With r²SCAN, with independent particles, we obtain for NiRhSn4 (space group No. 123) (gap: HSE06, wavelength: 228, period: 100, width: 30, height: 150) a real part of the film's complex refractive index at 228 nm of 1.35 and an extinction coefficient κ of the film at a wavelength of 228 nm of 2.86.